Computed values

compound; symmetry; system; method; remark; result
(010)-oriented ordered Rb0.2Na0.8I surface; C2/m, No. 12; film thickness 4.6 Å; LDA; -; E_vac − E_CBM 1.95 eV
Cs2PbZn2S4; C2/m; Te substituting for S (3-fold site), 1 in 12; MACE-MPA-0 (machine-learned potential); -; substitutional energy 0.50 eV
(11-20)-oriented NbW4Mo surface; P3m1, No. 156; film thickness 4.5 Å; r2SCAN+SOC; -; work function Φ 4.58 eV
VNb4O12; P1, No. 1; titanium incorporated on the niobium sublattice (site 2 of 4), site fraction 1/8; PBEsol; -; substitutional energy -0.69 eV
TiNb2Mo3; P4/mmm; -; BEEF-vdW; doubtful: it includes the strain energy of another functional's geometry; ΔH_f -0.09 eV per atom
VMoNbS6; Cm, No. 8; -; HSE06+D3(BJ); doubtful; calculated band gap E_g 0.24 eV
RbLi2AcSb2; C2/m; -; SevenNet-l3i5 (machine-learned potential); -; "elastic constant C44 9.55 GPa; Poisson's ratio (Hill) 0.277; longitudinal sound speed in the polycrystalline material 2.606 km s⁻¹; transverse acoustic velocity v_T in polycrystalline form 1.448 km s⁻¹; θ_D from elastic constants 150.2 K"
ordered ZrNbFe2As1.5P0.5; Pm, No. 6; -; LDA; -; electronic density of states near the Fermi level (within about 0.4 eV) 0.737 states/eV per atom